According to PBEsol, trigonal CuCo₂ (P-3m1) has a mean density of states in a window of roughly ±0.2 eV centred on EF of 0.757 states/eV per atom, a mean Fermi velocity ⟨vF⟩ of 3.682 10⁵ m/s, a degree of spin polarisation around EF of -55.82 % and a highest spin moment of any atom of 1.570 μ_B.

At the PBEsol level, hexagonal W₃Nb₂C₂N₃ (P-6m2) (ε_biax = +1% in the (0001) plane) shows a mean density of states in a window of roughly ±0.2 eV centred on EF of 0.260 states/eV per atom.

At the PBE level, tetragonal Ta₃Cd₂ (P4/mbm) shows a mean density of states in a window of roughly ±0.2 eV centred on EF of 0.785 states/eV per atom.

At the PBE level, orthorhombic AlMn₂P₂ (Cmmm) shows a mean density of states in a window of roughly ±0.2 eV centred on EF of 0.705 states/eV per atom and a highest spin moment of any atom of 2.062 μ_B.

At the PBEsol level, trigonal VZrHfN₃ (P3m1) (ε_biax = -1.6% in the (0001) plane) (remark: doubtful) shows a mean density of states in a window of roughly ±0.2 eV centred on EF of 0.469 states/eV per atom, a ΔE vs. the undeformed cell of 7.816 meV per atom and an average in-plane stress (σxx + σyy)/2 (tensile > 0) of -7.587 GPa.

According to PBEsol, orthorhombic NbTaP₂ (Pmm2) (ε_biax = -2% in the (001) plane) (remark: doubtful) has a mean density of states in a window of roughly ±0.2 eV centred on EF of 0.114 states/eV per atom.

At the PBEsol level, hexagonal Ni₆BSn₂ (P-62m) shows a mean density of states in a window of roughly ±0.2 eV centred on EF of 0.476 states/eV per atom.

According to PBEsol, orthorhombic Hg₂CoHf₃Y₃ (Amm2) (-1.6% [010] uniaxial strain) has a mean density of states in a window of roughly ±0.2 eV centred on EF of 1.280 states/eV per atom, a ΔE vs. the undeformed cell of 1.227 meV per atom and a uniaxial stress (+ tensile, − compressive) of -0.991 GPa.

At the PBE level, cubic Zn₃V (Pm-3m) (-4.5% biaxial strain in (001), no Poisson relaxation) shows a mean density of states in a window of roughly ±0.2 eV centred on EF of 0.451 states/eV per atom, a mean Fermi velocity ⟨vF⟩ of 3.784 10⁵ m/s, a ΔE vs. the undeformed cell of 54.15 meV per atom and an average in-plane stress (σxx + σyy)/2 (tensile > 0) of -15.63 GPa.

At the r2SCAN+SOC level, SrZnOsO4 (I4mm) (at 6 GPa) shows a mean density of states in a window of roughly ±0.2 eV centred on EF of 0.389 states/eV per atom.

At the SCAN level, hexagonal SiSn (P6₃/mmc) shows a mean density of states in a window of roughly ±0.2 eV centred on EF of 0.471 states/eV per atom and a mean Fermi velocity ⟨vF⟩ of 10.66 10⁵ m/s.

At the PBE level, hexagonal MoTaS₂Se₂ (P-6m2) shows a mean density of states in a window of roughly ±0.2 eV centred on EF of 0.441 states/eV per atom.